Simulation summary

crystal	symmetry	case	functional	remark	result
wurtzite GaN with Gd on 33.3% of the cation sites	-	stress-free, one quasi-random Ga32Gd16N48 cell	r²SCAN+rVV10	-	mean BEC of Ga perpendicular to c 2.73 e; mean Z*∥(Ga), parallel to c 2.80 e; mean BEC of Gd perpendicular to c 3.21 e; mean Z*∥(Gd), parallel to c 3.46 e; mean BEC of N perpendicular to c -2.89 e; mean Z*∥(N), parallel to c -3.02 e
the reaction SiN(C(CH3)(NCH3))(CH3)* → Me-amd* + Si* on Si-terminated MnP-type RhSi(011) (axes b < a < c)	-	Me-amd: N,N'-dimethylacetamidinate	optB88-vdW//rev-vdW-DF2	the same calculation in rev-vdW-DF2 missed its lab check	reaction barrier measured from the adsorbed reactant 0.84 eV
Si substituting for Ni at the metastable form of the coincidence interface of Si-terminated NiSi2(111) with O-terminated α-quartz SiO2(0001)	-	substituting on the most compressed Ni site, one antisite atom per 0.88 nm², matched at 7:4 surface cells, rotated by 19.1°, SiO2 strained by 2.4% and 2.4%	r²SCAN	not checked against measurements; an idealized interface, with no sites tried inside the SiO2; the partner has distorted; the clean interface may be only metastable	solute segregation energy, referenced to a substitutional site in bulk NiSi2 (negative values favour segregation) 0.17 eV
α-alumina	-	antimony substitutional on aluminum, total magnetic moment 1 μB for q = -3 and 0 μB for q = -4, metastable configuration at q = -4	HSE06	one charge is never the lowest (negative U); an unsure charge correction	(-3/-4) CTL above the VBM 7.87 eV; (-3/-4) CTL below the CBM 0.24 eV
interstitial F at the Σ11 (113)[1-10] symmetric tilt grain boundary in fluorite CoSi2	-	2.13 solute atoms per nm²	LAK + Landauer transport	the same calculation in r2SCAN missed its lab check on pure metals' clean boundaries; may not be converged	ΔγGB (specific resistance change from the clean GB) -0.32 fΩ m²; area-specific resistance 1.74 fΩ m²; mean electron reflectivity 58.0 %; Landauer conductance per unit area 0.3339 ×10¹⁵ S/m²
the reaction CH3C(C)C(CH)(CH3)O* → CH3C(C)C(C)(CH3)O* + H* on Ru(0001)	-	-	rev-vdW-DF2	not checked against measurements	ΔE of reaction with adsorbates at infinite separation -0.40 eV
amorphous indium-zinc oxide (1:1 In:Zn)	-	O atom (neighbours Zn at 1.95 Å (which has 4 O), Zn at 1.97 Å (5 O), Zn at 2.16 Å (5 O), In at 2.17 Å (6 O)), pristine, quenched model 3, 1 eV broadening, energies calibrated against the measured ZnO peak	LAK with a full core hole on r²SCAN geometries	not checked against measurements; a learned potential made the glass	O K-edge absorption intensity at the top of peak 1 of 3 (as a cross section) 0.81 Mb; σ_peak (O K-edge, 2nd of 3 peaks) 0.76 Mb; O K-edge XANES peak cross-section (peak 3 of 3) 0.65 Mb
CH3N(CH3)CHC(CH2)O + O → CH3N(CH2)CHC(CH2)O + OH reaction with all species adsorbed on Cu(111)	-	-	r²SCAN+rVV10//rev-vdW-DF2	the same calculation in rev-vdW-DF2 missed its lab check	Ea relative to separately adsorbed reactants 0.64 eV
dissociative ionization of gas-phase MoO2ClI by electron impact to give MoO2I⁺ + Cl + 2e⁻	-	-	PBE0-D3(BJ)//ωB97X-D3(BJ)	not checked against measurements	thermochemical threshold at 0 K 13.20 eV
reaction CHCHC* → C2H2* + C* on Si-terminated hexagonal MoSi2(10-11)	-	-	r²SCAN+rVV10//rev-vdW-DF2	not checked against measurements	ΔE of reaction with adsorbates at infinite separation 0.08 eV
gaseous CH3CH2NHCH2	-	-	ωB97M-V//ωB97X-D3(BJ)	not checked against measurements	AIE 5.69 eV
clean Co(0001) surface	-	Mg atom (in C5H5Mg; bonded to 5 C, and to 3 Co of the surface) of reacted MgCp2 (split into C5H5Mg (on Co) and C5H5 (on Co)), 1.19 nm⁻² coverage	r²SCAN+rVV10	other products may be lower	interatomic distance between bonded Mg and C atoms 2.34 Å; smallest r(Mg–Co) to a substrate atom 2.63 Å; largest Mg(adsorbate)–Co(surface) bond distance 2.89 Å; height h above the top non-H atom of the adsorbate-free slab 2.3 Å
amorphous HfO2 surface with OH at an areal density of 6.7 nm⁻²	-	surface Hf atom (bonded to 6 O, and to N of the adsorbate; 1.4 Å below the adsorbate-free surface's top heavy atom) beside intact adsorbed Sn(NMe2)4, 0.84 nm⁻² coverage	PBEsol ΔSCF on r²SCAN+rVV10 geometries	its lab check passed, but had no case like this; one small patch, and a learned potential made the glass; at best metastable, as a reacted form is lower; a bond of the surface opens; less sure for a transition metal in a compound	Hf 4f7/2 chemical shift referenced to the substrate's own Hf 4f7/2 line 0.48 eV
tellurium-doped Hf0.5Zr0.5O2 in the polar Pca2_1 phase, Te on 3.12% of cation sites	-	fully relaxed Zr16Hf15TeO64 supercell, one special quasi-random structure	LDA	not checked against measurements	unit-cell edge length a 5.209 Å; unit-cell edge b 5.005 Å; unit-cell edge c 5.020 Å
Br_ad on Mo(321)	-	-	r²SCAN+rVV10//rev-vdW-DF2	the same calculation in rev-vdW-DF2 missed its lab check	ΔE_ads (negative for stable adsorption) -4.47 eV; formation energy relative to HBr(g) and H2(g) -2.78 eV
gas-phase ligand exchange CoCp2 + AlCl3 → CoCpCl + AlCpCl2	-	-	ωB97M-V//ωB97X-D3(BJ)	not checked against measurements; spin-contaminated	transition-state enthalpy at 298 K (relative to the separated reactants, doublet path, step 1 of 2) -3.7 kJ/mol
zircon-type ZrSiO4	-	titanium substitutional on zirconium	r²SCAN	-	titanium Bader net charge at a total defect charge of 0 2.42 e; titanium Bader net charge at a total defect charge of -1 2.12 e; titanium Bader net charge at a total defect charge of -2 1.77 e
clean RuAl(110)	-	surface Al atom (bonded to 6 Ru and 4 Al, and to Al of the adsorbate; 0.1 Å below the adsorbate-free surface's top heavy atom) beside intact adsorbed AlEt3, 1.00 nm⁻² coverage	r²SCAN+rVV10	-	minimum Al–Ru bond length 2.49 Å; longest Al–Ru bond length 2.62 Å; smallest bonded Al–Al distance 2.83 Å; maximum Al–Al bond length 3.00 Å; d(Al_surf–Al_ads) 2.69 Å
amorphous InGaZnO4 (a-InGaZnO4)	-	Zn atom (bonded to 4 O; 3.88 Å from the defect) at interstitial H (charge +1; as a hydroxyl; nearest metals Zn at 2.2 Å, Ga at 2.4 Å, In at 2.7 Å, Ga at 2.8 Å and In at 2.9 Å)	r²SCAN	such values missed their lab check; a learned potential made the glass	⁶⁷Zn NMR quadrupolar coupling parameter C_Q -18.3 MHz; quadrupolar asymmetry 0.83
Pca21-phase HfO2 doped with 6.25% Y and 6.25% Gd (cation-site basis) and containing 3.12% compensating O vacancies (O-site basis)	-	fully relaxed Hf28Y2Gd2O62 supercell, one special quasi-random structure	r²SCAN+rVV10	-	effective number of nearest neighbors of O 3.3; mean O bond length 2.137 Å
freestanding (011)-oriented monoclinic ZrO2 (P21/c) thin film with a thickness of 8 cation layers	-	1 O replaced by NH on each surface per 38 Å² cell	r²SCAN+rVV10	not checked against measurements	average Bader charge on the cations of cation plane 1, counting inwards from the surface (mean of the two sides) 2.57 e; average Bader charge on the cations of cation plane 2, counting inwards from the surface (mean of the two sides) 2.64 e; average Bader charge on the cations of cation plane 3, counting inwards from the surface (mean of the two sides) 2.67 e; average Bader charge on the cations of cation plane 4, counting inwards from the surface (mean of the two sides) 2.67 e
gaseous Sn(NH2)2	-	name: diamidotin	r²SCAN-D4//ωB97X-D3(BJ)	not checked against measurements	vertical ionisation energy (VIE) 8.51 eV; AIE 8.31 eV; AEA 0.19 eV; VDE of the anion 0.63 eV
diplatinum silicide (Pt2Si)	I4/mmm	vacancy on the platinum sublattice	LAK + defect scattering theory	not checked against measurements; spin-orbit coupling would change it	Tr(Δρ0)/(3c) (c → 0) 7.07 μΩ cm per at.%
amorphous mixed oxide of indium, gallium and zinc in the atomic proportions 3:1:1	-	O atom (bonded to 2 In and 1 Ga; 2.73 Å from the defect) at an O vacancy (charge 0; the missing O was bonded to 3 In and 1 Ga; nearest metals In at 2.1 Å, In at 2.1 Å, Ga at 2.2 Å, In at 2.4 Å and In at 2.6 Å)	r²SCAN	not checked against measurements; a learned potential made the glass; it may ionize in a larger cell; with the core hole its sign may differ	initial-state oxygen 1s core-electron binding energy minus its mean value in the film without defects 0.01 eV; initial-state O 1s core-level binding energy shift relative to the same atom in the defect-free structure 0.22 eV
gallium oxide (Ga2O3)	C2/m	monoclinic β-gallia structure, b < c < a, β = 104°, isotropic in-plane tensile strain in (001), stress-free along the normal	r²SCAN	-	initial biaxial modulus 367 GPa
tetragonal germanium dioxide	-	gallium substitutional on germanium, charge state -1, free-carrier scattering neglected, directionally averaged	HSE06 (partly with r²SCAN force constants) + T-matrix and Boltzmann transport	the same calculation in r2SCAN missed its lab check on dopants that give free carriers; the defect's scattering is probably a little low	defect density required to reduce the lattice thermal conductivity by 10% at room temperature 3e+20 per cm³
gallium arsenide (GaAs)	F-43m	ordered substitutional alloy with Y occupying 1/8 of the Ga sites, electrically neutral F-43m cell of Ga7YAs8, tensile test along [111], fully relaxed apart from the imposed strain	RPBE	-	true tensile stress at 12.5% strain 6.09 GPa; true tensile stress at 15% strain 4.62 GPa
amorphous Si4O5N2	-	reaction Si-N + HF → Si-F + H-N of one molecule with one Si-N bond, at one 1.73 Å bond picked as typical, with the attacked Si bonded to 2 O and 2 N, and the leaving N to 3 Si at angles of 131° and 131° to the bond	r²SCAN+rVV10	a learned potential made the glass	ZPVE contribution to the reactant-complex energy (w.r.t. the infinitely separated molecule and glass) 0.07 eV
gas-phase dissociative electron attachment e⁻ + NEtMe2 → NMe2⁻ + C2H5	-	parent molecule: ethyldimethylamine	ωB97M-V//ωB97X-D3(BJ)	not checked against measurements	thermochemical threshold at 0 K 2.79 eV
single Pb atom on suspended single-layer 1H-WS2 with one V_S in the top face	-	adsorbed from above, 80-atom sheet supercell	HSE06+rVV10 on r²SCAN+rVV10 geometries	-	HOMO level, with the atom-side vacuum level as zero -5.47 eV; LUMO energy referenced to vacuum at the atom-bearing face -4.46 eV
LiAuSn	P63/mmc	r2SCAN-optimized geometry	LAK + Boltzmann transport with a constant mean free path	the same calculation in r2SCAN missed its lab check	single-band carrier concentration at 295 K from the absolute value of the mean RH 3.15 ×10²² cm⁻³; Hall mobility per nm of mean free path at 295 K 1.47 cm² V⁻¹ s⁻¹
B2 nickel monoaluminide	Pm-3m	iridium substitutional on nickel	PBEsol	not checked against measurements	formation energy change ΔE_form for a -1.5% hydrostatic change in cell volume 73 meV; formation energy change ΔE_form for a +1.5% hydrostatic change in cell volume -67 meV; ΔEf at -2% biaxial strain in the (001) plane 86 meV; ΔEf at +2% biaxial strain in the (001) plane -49 meV; change in defect formation energy at -1% strain under uniaxial stress along [100] 12 meV; change in defect formation energy at +1% strain under uniaxial stress along [100] -8 meV